Computed values

With r2SCAN+D3(BJ), we obtain for a neutral P interstitial in In8P7As (Pmmm) (32-atom cell) a density of states within about 0.4 eV of the Fermi level of 0.267 states/eV per atom. Calculations on Zr5MoRh4 (P4/mmm) with DFT (r2SCAN) yield a lattice constant a of 3.331 Å, a lattice constant c of 16.07 Å, a density of 8.977 g/cm³, a mean distance to the nearest neighbour of 2.829 Å and a shortest distance between two atoms of 2.805 Å.